First-principles data

With harmonic transition-state theory on rev-vdW-DF2, we obtain for COH(a) → OH(a) + C(a), Al₃Ti(110), Al termination (remark: this method missed its lab check on barriers; a lower minimum than the products' lies just after the saddle) a log10 of the reverse rate constant in s⁻¹ at 300 °C, per site at unit coverages of -1.6.
With r²SCAN + T-matrix and Boltzmann transport, we obtain for aluminum-site vanadium in aluminum nitride AlN (charge state +2, free-carrier scattering neglected, directionally averaged) (remark: this method missed its lab check on dopants that give free carriers; the defect's scattering is probably a little low) a defect concentration giving ΔκL/κL,0 = −10% at 300 K of 1.4e+19 cm⁻³ and a defect concentration giving ΔκL/κL,0 = −50% at 300 K of 1.9e+20 cm⁻³.
With DFT-PBEsol, we obtain for randomly placed Nb vacancies in NbSi2 (space group P6222) (5.8 per 100 lattice sites, or 17% of the Nb sites) a smallest nearest-neighbour separation between niobium atoms of 3.14 Å, a shortest Nb–Si distance of 2.48 Å and a smallest nearest-neighbour separation between silicon atoms of 2.40 Å.
With optB88-vdW//r²SCAN+rVV10, we obtain for the reaction [CH3O]* + Mo(NtBu)2(NMe2)2 → NMe2* + [CH3O]Mo(NtBu)2(NMe2) (Mo(NtBu)2(NMe2)2 = bis(tert-butylimido)bis(dimethylamido)molybdenum) at a full inhibitor layer of trimethoxy(propyl)silane (bound by Si(nPr)(OMe)3 → SiC5H13O2* + CH3O*; 1.7 per nm²) on clean (100)-oriented TiN surface (surface cell area 1.78 nm²) (remark: not checked against measurements; a higher saddle may lie on the way; an unconfirmed saddle; its electronic state is in doubt) an activation barrier relative to the adsorbed state of 1.89 eV.
Calculations on a slab model of the orthorhombic Pca21 Hf₀.₅Zr₀.₅O₂ (111) surface (free-standing, 5 cation layers) (polar axis c, Hf and Zr in alternate planes, at -1.5% biaxial strain, with 1 × (OH⁻ added on the positive face and H⁺ added on the negative face) per 44 Å² cell) with r²SCAN+rVV10 (remark: not checked against measurements) yield a mid-film polar off-centering as a proportion of bulk, measured along the bulk off-centering direction of 102 %, an absolute in-plane polar displacement of the cations with respect to the anions at mid-film of 0.244 Å and a polar displacement of cations relative to anions at the film center, toward the positive surface of 0.185 Å.
Calculations on the reaction benzaldehyde → C7H5O* + H* (by C-H scission) on clean (110) facet of Mo (surface cell area 1.12 nm²) with optB88-vdW//r²SCAN+rVV10 (remark: not checked against measurements) yield an energy of the adsorbed products relative to the separated reactants, with surface annealing of -4.14 eV.
With CCSD(T)//ωB97X-D3(BJ), we obtain for the gas-phase conversion of TaCl₅ to Ta(HCOO)Cl₄ via protonolysis by HCOOH with release of HCl (remark: the same calculation in ωB97M-V missed its lab check on transition metals' reaction enthalpies) a 298 K reaction enthalpy of -33.4 kJ/mol.
Calculations on an O atom (of a hydroxyl; neighbours In at 2.12 Å (which has 5 O), In at 2.28 Å (6 O), In at 2.30 Å (6 O); H at 0.987 Å; 0.99 Å from the defect) at interstitial H (charge +1; as a hydroxyl; nearest metals In at 2.4 Å, Ga at 2.7 Å, In at 2.7 Å, In at 2.8 Å and In at 2.9 Å) in amorphous indium-gallium oxide (3:1 In:Ga) (broadening = 1 eV, energy calibrated to expt. ZnO peak) with r²SCAN with half a core hole (remark: such values missed their lab check; a learned potential made the glass) yield a leading-edge position of the O K-edge XAS at σ_abs = 0.25 Mb of 533.29 eV, a centre of gravity of the oxygen K-edge X-ray absorption spectrum over 528–548 eV of 539.89 eV, an O K-edge XAS peak position (1st of 3 peaks) of 535.0 eV, an O K-edge photoabsorption peak location (no. 2 of 3) of 538.9 eV and a position of the 3rd of 3 oxygen K-edge X-ray absorption peaks of 540.4 eV.
Calculations on ZrCp(NMe2)3 adsorbed on bare Ti(0001) (adsorbed as the whole molecule, 0.84 per square nanometre) with rev-vdW-DF2 (remark: the same calculation in r2SCAN+rVV10 missed its lab check; the program warned about an electronic state; at best metastable, as a reacted form is lower in r2SCAN+rVV10) yield a ΔE_ads (negative means binding) of -3.40 eV.
Calculations on Ca₃Cu₂Al₇ intermetallic (space group R3̄m) (r2SCAN-relaxed structure) with HSE06 + Boltzmann transport with a constant relaxation time (remark: the same calculation in r2SCAN missed its lab check on Hall coefficients for a constant mean free path) yield an ordinary Hall coefficient R0 at 295 K in a weak field parallel to a (negative for electron-like carriers) of 0.083 ×10⁻¹⁰ m³/C, an initial slope dρ_H/dB of the ordinary Hall resistivity at 295 K for B ∥ c (negative if electron-like) of 2.42 ×10⁻¹⁰ m³/C and an ordinary Hall coefficient R0 in the weak-field limit at 295 K, averaged over directions (negative for electron-like carriers) of 0.862 ×10⁻¹⁰ m³/C.
Calculations on wurtzite Al0.75Sc0.25N with Mg on 4.17% of the cation sites and Hf on 4.17% of the cation sites (stress-free, one quasi-random Al32Sc12Hf2Mg2N48 cell, single domain) with DFT-HSE06 (remark: not checked against measurements) yield a piezoelectric modulus e33 of 2.41 C/m2, a piezoelectric modulus e31 of -0.71 C/m2, a piezoelectric modulus e15 of -0.27 C/m2 and a substrate-clamped piezoelectric coefficient (e31,f) of -2.13 C/m2.
Calculations on gaseous AlMe(CF3) (name: methyl(trifluoromethyl)aluminium) with r²SCAN-D4//ωB97X-D3(BJ) (remark: not checked against measurements) yield a vertical IE of 8.12 eV, an adiabatic IE with rearrangement upon ionization of 5.97 eV, a vertical electron affinity EA_v of 1.11 eV, an EA_adiab of 1.53 eV and an anion VDE of 1.82 eV.
With r²SCAN+rVV10, we obtain for a 5-layer stack of MoS2 in AbA CaC AcA BaB AbA stacking (sites lettered from the bottom, anions in capitals) (remark: not checked against measurements) an interlayer E_bind (per interface) of 22.24 meV Å⁻², a potential step ΔV (upper minus lower vacuum) of 112.4 mV and an out-of-plane 2D polarization (positive upward) of 0.995 pC/m.
With optB88-vdW//rev-vdW-DF2, we obtain for the ScHCl₂ + H → ScCl₂ + H₂ reaction with all species adsorbed on Al/Sc-terminated Al₃Sc(111) (remark: this method puts whole depositions too far uphill) a reaction energy at infinite separation of the adsorbed species of 0.51 eV.
Calculations on the reaction Ru(Me-amd)2* → Ru(CH3NC(CH3)NCH2)(Me-amd)* + H* on Ru(0001) (Me-amd: N,N'-dimethylacetamidinate) with harmonic transition-state theory on RPBE//rev-vdW-DF2 yield a base-10 logarithm of the forward reaction rate constant in s⁻¹ at 200 °C of 8.3, a base-10 logarithm of the forward reaction rate constant in s⁻¹ at 300 °C of 9.1, a base-10 logarithm of the forward reaction rate constant in s⁻¹ at 400 °C of 9.7 and a log10 of the reverse rate constant in s⁻¹ at 300 °C, per site at unit coverages of 5.6.
With transition-state theory on r²SCAN+rVV10, we obtain for the etch step (*Si)SiH2(OH) + HCl(g) → *SiH + SiH2Cl(OH)(g) (HCl breaking the last Si-Si back bond) on Si(111) with a single hydrogen atom chemisorbed on each first-layer silicon atom (cell area 1.15 nm²) (remark: this method missed its lab check on barriers) a log₁₀ of the barrier-crossing rate (s⁻¹ per free site) from the gas phase at 25 °C and 1 Torr of -15.9, a log₁₀ of the barrier-crossing rate (s⁻¹ per free site) from the gas phase at 250 °C and 1 Torr of -8.2, a log₁₀ of the barrier-crossing rate (s⁻¹ per free site) from the gas phase at 600 °C and 1 Torr of -3.9, a log₁₀ of the surface reaction rate constant k (s⁻¹) from the adsorbed state at 25 °C of -11.0, a log₁₀ of the surface reaction rate constant k (s⁻¹) from the adsorbed state at 250 °C of -1.3 and a log₁₀ of the surface reaction rate constant k (s⁻¹) from the adsorbed state at 600 °C of 3.8.
Calculations on the aqueous cleavage of the Ge-O bond of Ge(OH)2F-OSiH3 (a cluster model of SiGe's oxide) by HCl (3 further explicit waters, etchant at 1 mol/L, its parts already together, associative path) with LC-ωPBE-D3(BJ)/SMD//B3LYP-D4 (remark: this method missed its lab check) yield a Gibbs energy change ΔG for forming the prereaction complex from the separated reactants at 25 °C of 21.1 kJ/mol, a ΔG‡(TS1) vs. separated reactants (Ge–Cl formation, 25 °C) of 24.6 kJ/mol, a relative Gibbs energy of intermediate 1 (adduct, 25 °C, separated reactants = 0) of 8.8 kJ/mol, a relative free energy at 25 °C of the adduct formed as the second intermediate, with the sum of the isolated reactants set to zero of 20.1 kJ/mol, a ΔG(separated reactants → Ge-O cleavage TS3) at 25 °C of 32.9 kJ/mol and a Gibbs free energy of the product complex relative to the separated reactants at 25 °C of 20.6 kJ/mol.
Calculations on the reaction Si-O + HBr → Si-Br + H-O of one molecule with one Si-O bond in OSG network (SiCOH) of composition Si₂₂C₂₂O₃₃H₆₆ with as many CH3 groups as silicon atoms (at one 1.64 Å bond picked for a low transition state, with the attacked Si bonded to O at 1.62, O at 1.64, O at 1.65 and C at 1.84 Å, and the leaving O to 2 Si at an angle of 127° to the bond) with r²SCAN+rVV10 (remark: the glass is a bond-switching model) yield a ZPE(pre-reaction complex) − ZPE(free molecule) − ZPE(empty glass) of 0.04 eV and a ΔZPE of reaction (vs. free molecule + bare glass) of 0.13 eV.
With B2GP-PLYP-D3(BJ)//ωB97X-D3(BJ), we obtain for the gas-phase dissociative ionization e⁻ + Si(nPr)(OMe)3 → Si(nPr)(OMe)2 + OCH3⁺ (rearranged) + 2 e⁻ (remark: not checked against measurements) a reaction threshold energy from thermochemistry at 0 K of 12.40 eV.
Calculations on Cl adatom on free-standing phosphorene with dielectric-dependent range-separated hybrid r²SCAN (remark: such values missed their lab check) yield an ε(+1/0) − Ev of 0.49 eV, an Ec − ε(+1/0) of 1.66 eV, an ε(+1/0) − E_vac of -5.27 eV, an ε(0/-1) − Ev of 1.43 eV, an Ec − ε(0/-1) of 0.72 eV and an ε(0/-1) − E_vac of -4.32 eV.
Calculations on magnesium in an interstitial position in 2H-MoTe₂ (space group P6₃/mmc) with DFT-HSE06 (remark: a further charge may be stable; a lower state may be missing; this method missed its lab check) yield a maximum stable charge state of 2 e and a lowest stable defect charge state of 0.00 e.
Calculations on the reaction Hf(OtBu)4 → Hf(OtBu)3* + OtBu* (Hf(OtBu)4 = tetrakis(tert-butoxo)hafnium) at a full inhibitor layer of 3-hexyne (bound by hexyne → C6H9* + ½ H2; 2.7 per nm²), less one molecule per cell, on clean (111) facet of Cu (1.48 nm² slab cell, gas phase at 10 Pa) with transition-state theory on optB88-vdW//r²SCAN+rVV10 (remark: not checked against measurements; the inhibitors move aside, over an unknown barrier; with estimated vibrations) yield a lg(r_net / s⁻¹) per site, competing pathways excluded, T = 150 °C of -14.8, a lg(r_net / s⁻¹) per site, competing pathways excluded, T = 250 °C of -14.9 and a lg(r_net / s⁻¹) per site, competing pathways excluded, T = 350 °C of -15.0.
With DFT-r2SCAN, we obtain for an O atom (bonded to 2 Ga and 1 Zn; 3.01 Å from the defect) at an O vacancy holding two H (charge +2; as one H on metal and a hydroxyl; the missing O was bonded to 2 In, 1 Ga and 1 Zn; nearest metals Ga at 1.7 Å, In at 2.2 Å, Zn at 2.6 Å, In at 2.7 Å and Ga at 3.7 Å) in amorphous In-Ga-Zn-O (In:Ga:Zn = 1:3:2) (remark: such values missed their lab check; a learned potential made the glass; the sign means little, as η is near 1) a ¹⁷O quadrupolar coupling constant C_Q of 4.91 MHz and an EFG asymmetry parameter η of 0.96.
With RPBE + transition-state theory with a kT/h prefactor, we obtain for a regular Si-Si bond near the Si(001)/SiO₂ interface (nitrided SiO₂) (1.2 Å into the Si from interface 1, total charge 0, reaction: Si-Si + HF → Si-F + H-Si) (remark: one path at one site in one model; not checked against measurements) a log10 kf (kf in s⁻¹, ZPE-corrected) at 125 °C of -3.9, a log10 kf (kf in s⁻¹, ZPE-corrected) at 400 °C of 3.2, a log10 of the backward rate constant in s⁻¹, including ZPE correction, at 125 °C of -5.5 and a log10 of the backward rate constant in s⁻¹, including ZPE correction, at 400 °C of 2.3.
With DFT-HSE06, we obtain for a Si vacancy near the interface of SiO2 on 4H-SiC(11-20) (3.8 Å into the 4H-SiC from interface 2, at a site bonded to 4 C) (remark: one site in one model) a net spin moment of the cell at charge -2 of 2 Bohr magnetons, a shortest C-C distance across the vacancy in charge state -2 of 3.29 Å and a peak single-atom spin from Hirshfeld population analysis, on C, in the -2 charge state of 0.54 Bohr magnetons.
With LAK on r²SCAN geometries, we obtain for a Zn atom (neighbours O at 1.98, 1.99, 2.12, 2.12 and 2.27 Å; nearest metal Zn at 2.85 Å; 2.8 Å from the defect) at interstitial H (charge 0; as H on metal; nearest metals Zn at 1.7 Å, Ga at 1.9 Å, Ga at 2.6 Å, Zn at 2.8 Å and Ga at 3.4 Å) in amorphous Ga-Zn oxide (Ga:Zn = 2:1) (remark: a learned potential made the glass; the structure isn't a minimum in HSE06; this form is never the stable one in HSE06) a s-orbital spin population in the atom's PAW sphere of -0.001 electrons, a p-electron spin moment of the atom within its PAW sphere of -0.001 electrons and a d component of the site-projected spin magnetisation (PAW sphere) of 0.000 electrons.
With DFT-PBEsol, we obtain for the band of the symmetric N-H stretch of weakly hydrogen-bonded NH2 bonded to Si (the higher in wavenumber of 2 such; 2 modes per cell) at the reacting site before the step N-H* + Hf(NEtMe)4 → N-Hf(NEtMe)3* + HNEtMe on (101) surface of α-cristobalite SiO₂ with 4.9 NH₂ groups per nm² (1.6 nm² surface cell) (remark: not checked against measurements; one of several forms of this termination) an IIR per cell (E ⊥ surface) of 0.1 km/mol.
With DFT-HSE06, we obtain for a carbon interstitial in β-SiC (3C polytype, charge +1, spin 1/2, about D2 symmetry, nucleus: Si with 4 C at 1.88 to 1.90 Å, 3.49 Å from the atom with the most spin, mean of 4 alike) (remark: the isotropic part lacks core polarization) an isotropic hyperfine constant a(²⁹Si) of -2.17 MHz and a silicon-29 dipolar hyperfine coupling constant (A∥ − A_iso)/2 of -0.35 MHz.
Calculations on indium-vacancy-assisted migration of indium-site zinc in bixbyite In₂O₃ (path: the lowest for long-range travel, charge -4) with DFT-r2SCAN (remark: the pair may not be bound; not checked against measurements) yield a migration barrier of 2.01 eV.
With r²SCAN+rVV10, we obtain for an O dangling bond (backed by two Hf) with added H near the interface of amorphous HfO2 on monolayer WSe2 (1.1 Å into the amorphous HfO2 from interface 1) (remark: one site in one model; a lower structure may be missing; not checked against measurements) a binding energy (positive if bound) relative to a free H atom (Fermi level at the VBM of monolayer WSe2) of 3.65 eV, a binding energy (positive if bound) relative to a free H atom (Fermi level at mid-gap of monolayer WSe2) of 2.94 eV and a binding energy (positive if bound) relative to a free H atom (Fermi level at the CBM of monolayer WSe2) of 2.24 eV.
Calculations on the dangling orbital on indium coordinated by two P and one O in the vicinity of the interface that Al₂O₃ forms with the In-terminated (001) surface of InP (0.4 Å into the InP from interface 2, the lower cation-terminated (001) face of InP against Al2O3, total charge 0, reaction: In-H → bare In + H in a nearby bond) with HISS (remark: one path at one site in one model; the bonds that change differ from those named; the products have a lower arrangement; not checked against measurements) yield a barrier height for the reverse reaction of 0.85 eV and an energy change of the reaction (products minus reactants) of 0.47 eV.
With r²SCAN+rVV10, we obtain for the reaction Ti(OCH3)3* + CH3OH(g) → Ti(OCH3)4* + H* (on O) at a top Ti atom (originally bonded to 5 O) on TiO₂ (rutile, P4₂/mnm, clean (110) surface) (1.15 nm² supercell) (remark: not checked against measurements; a state may be metastable; sensitive to the slab's thickness) a reaction energy of the ligand uptake step of -0.82 eV.